HSE06 hybrid DFT gives the (11-20) surface of BaIrAlO$_6$ (barium iridium aluminum oxide) in P312 (5.1-Å-thick slab) an electron affinity of 4.8 eV. r2SCAN meta-GGA gives MgCdHgZnS4 in I-4 a bulk modulus K of 64 GPa. SevenNet-0 (machine-learned potential) gives BiNdSbO$_4$I in I4/mmm a bulk modulus K of 51 GPa. r2SCAN meta-GGA gives the (110) surface of Co$_2$AlSi (cobalt aluminum silicide) in P4/mmm (3.8-Å-thick slab) (remark: doubtful) a specific surface energy of 1.9 J/m^2. r2SCAN meta-GGA predicts that the Cs$_2$NH$_5$ (010) surface in Cm (8.8-Å-thick slab) has an ionization potential of 3.3 eV. optB88-vdW gives the (100) surface of LaFeSi$_2$ (lanthanum iron silicide) in Cmcm (10.3-Å-thick slab) a DOS within ~0.2 eV of E$_F$ of 0.784 states/eV per atom, an electron spin polarization in an energy window around E$_F$ of -24.56 % and a maximum local spin moment of 1.791 μB. PET-MAD-S 1.6 (machine-learned potential) gives TaRu3Al2 in P4/mmm a stiffness matrix element C44 of 101.1 GPa, a Poisson's ratio (Voigt–Reuss–Hill average) of 0.259, a polycrystalline P-wave velocity of 5.914 km s⁻¹, a v$_t$ (polycrystal) of 3.374 km s⁻¹ and a Debye temperature from elastic constants of 460.9 K. r²SCAN+D3(BJ) gives a neutral native F interstitial (F$_{i}$) in BiSF in Pnma (24-site supercell, all Δμ = 0 relative to the elemental phases) a ΔE$_f$ of -0.5 eV. r2SCAN meta-GGA predicts that the (100) surface of LaNi2GeN in Cmcm (5.5 Å film) has a WF of 3.9 eV. PET-OMAD-S (machine-learned potential) predicts that a neutral W-on-Be antisite (site 2 of 2) in C14 Be2W in P63/mmc (36-atom cell, Be-rich) has a ΔE$_f$ of 4.1 eV. EAM (force field) predicts that Co4Ni3 in Immm (remark: without LO-TO splitting) has an ω$_{max}$(Γ) of 323 1/cm. HSE12s predicts that the Sc$_5$Se$_4$S (010) surface in Immm (5.3-Å-thick slab) (remark: doubtful: it includes the strain energy of another functional's geometry) has a specific surface energy of 0.3 J/m^2.